Computed values

MnAl2Pd9 [P-3m1]
functional: rVV10
remark: doubtful: it includes the strain energy of another functional's geometry
energy of mixing from MnPd3 and AlPd3 in the Pm-3m structure: -0.515 meV/atom